Simulation summary

| compound | space group | case | method | remark | result |
|---|---|---|---|---|---|
| (-111)-oriented monoclinic HfO₂ after surface hydroxylation (2.3 × 10¹⁴ terminal and 2.3 × 10¹⁴ bridging OH groups/cm²) | - | C atom (in C6H17HfN3; bonded to 3 H and N; one of 5 alike) of the adsorbed product of the step O-Hf(NMe2)3* + O → O-Hf(NMe2)2(NMeCH2)* + OH (earlier: Hf(NMe2)4 binds at O-H and loses NMe2 as HNMe2), surface concentration Γ = 0.76 nm⁻² | HSE06 ΔSCF on r2SCAN+rVV10 geometries | its lab check passed, but had no case like this; the product may have lower forms | EB(C 1s) (adsorbate-free surface E_vac = 0, calibrated to one experimental line) 290.69 eV |
| amorphous In-Ga-O with In:Ga = 1:5 | - | O atom (neighbours Ga at 1.81 Å (which has 4 O), Ga at 1.84 Å (4 O), Ga at 2.04 Å (3 O); 2.94 Å from the defect) at an O vacancy (charge 0; the missing O was bonded to 4 Ga; nearest metals Ga at 1.5 Å, Ga at 2.0 Å, Ga at 2.3 Å, Ga at 2.4 Å and Ga at 3.3 Å), 1 eV smearing, energy calibration from the experimental ZnO peak position | r2SCAN with a full core hole | not checked against measurements; a learned potential made the glass | peak absorption cross section at the oxygen K edge (1st peak out of 3) 1.08 Mb; absolute height of the 2nd of 3 peaks in the oxygen K-edge absorption spectrum 0.72 Mb; O K-edge XANES intensity at the top of peak 3 of 3 (as a cross section) 0.43 Mb |
| HF₂⁻-induced Si–Si cleavage of Si(SiH₃)F₂-SiH₃ in water (cluster model for Si) | - | plus 6 explicit H2O, etchant conc. 1 M, proceeding associatively | ωB97M-V/C-PCM//B3LYP-D4 | this method missed its lab check; no saddle was found, so a constrained structure stands in for it | ΔG(TS3) vs. separated reactants, Si–Si bond breaking, T = 25 °C 51.2 kJ/mol |
| 3C-SiC | F-43m | Ni on Si's site, charge +2 | HSE06 (partly with r2SCAN force constants) + T-matrix | not checked against measurements; the defect's scattering is probably a little low; a charged defect's resonance can depend on the cell's size; from a small supercell, whose images affect the defect strongly | lowest-lying phonon scattering resonance frequency, phase-shift derived, sharp or broad 6.3 THz |
| Ge(111), with one Cl on each top Ge atom, after adsorbing 1.6 O per nm² | - | reaction 1/2 O2(g) → O(surface), 1.25 nm² cell | RPBE//r2SCAN+rVV10 | r2SCAN+rVV10 missed its lab check on metals; a rebuilt layer, which a real surface needn't reach | mean ΔE_rxn from zero up to this coverage -1.29 eV; incremental reaction energy, averaged from 0.8 per nm² up to this coverage -1.70 eV |
| H/Si(110) surface, H-covered everywhere but the reaction site | - | reaction Si2H6(g) → Si2H5* + H* (dissociative adsorption) at two top atoms that face each other across a trough (bare Si and bare Si), 1.25 nm² slab cell | r2SCAN+rVV10 | - | zero-point correction to Ea from the adsorbed state -0.06 eV; zero-point vibrational energy (ZPVE) correction to the TS energy, relative to the separated reactants -0.06 eV; change in zero-point energy on adsorption, before reaction 0.00 eV; zero-point vibrational energy (ZPVE) correction to the reaction energy of the product relative to the separated reactants 0.06 eV |
| reaction Ir(C2H4)2(acac)* → Ir(C2H4)2* + acac* on Ir(211) precovered with 7.7 O per nm² | - | 1.82 nm² cell, acac: acetylacetonate | optB88-vdW//rev-vdW-DF2 | the same calculation in rev-vdW-DF2 missed its lab check on clean surfaces' barriers; the barrier may be too high, as the path starts above the reactants' lowest state; only an estimate, as no saddle converged | energy barrier for the surface reaction from the adsorbed initial state 1.89 eV; transition-state energy relative to the gas-phase reactant -0.54 eV; change in transition-state energy from the clean surface, with both energies relative to the gas 2.64 eV |
| single Cl atom inserted into amorphous Ti₃₇Al₂₇C₃₆ | - | single cell, most stable site, neighbours Ti 2.46, 2.54, 2.57, 2.75, 2.95 Å | r²SCAN | a most stable site has a host atom moved to another place, and a lower one may have been missed; a learned potential made the glass | lowest of the three Cl vibrational frequencies with host atoms fixed 213 cm-1; frozen-host Cl vibrational frequency ν2 (second of three in ascending order) 231 cm-1; highest of the three normal-mode frequencies of chlorine in a rigid host 259 cm-1 |
| Ru | P63/mmc | solute W on the (0001) surface, unreconstructed, with the B step (close-packed, with a triangular microfacet), on the vicinal (01-19) surface with terraces 10.5 Å wide on average, between A and B steps in turn, one W per 8.1 Å of step, with W in place of a top-layer Ru atom at the step's foot | r2SCAN+rVV10 on rescaled PBEsol geometries | - | W magnetic moment 0.0 μ_B |
| clean Rh(111) | - | ordered monolayer of the amine C8H19N (R-NH2 → RNH2*, R = octyl), coverage 4.6 molecules nm⁻², 2 per surface cell | BEEF-vdW on rev-vdW-DF2 geometries | not checked against measurements | average reaction energy per adsorbate (uncoated surface and gas as reference, negative = favourable) -1.05 eV; substrate workfunction (WF) before SAM deposition 5.36 eV |
| substitutional F at the O site in amorphous InGaZnO₄ quenched at 270 K/ps | - | O site, original bond lengths 1.84 Å (Ga), 2.05 Å (Zn), 2.14 Å (In), 2.18 Å (Zn) | HSE06 | a learned potential made the glass; not checked against measurements; one site in one model | Fermi level, counted upwards from the conduction band minimum, at which the ion takes two electrons and parts into a neutral O vacancy and a distant ion (charge +1) 0.37 eV |
| amorphous 5:1:3 indium-gallium-zinc oxide | - | In atom (bonded to 6 O; 3.49 Å from the defect) at an O vacancy holding one H (charge +1; as H on metal; the missing O was bonded to 1 In, 1 Ga and 1 Zn; nearest metals Ga at 1.7 Å, Zn at 1.8 Å, In at 2.3 Å, Zn at 3.4 Å and In at 3.5 Å) | HSE06 on r2SCAN geometries | such values missed their lab check, which had only other elements; a learned potential made the glass | nuclear quadrupole interaction constant C_Q(¹¹⁵In) -144 MHz |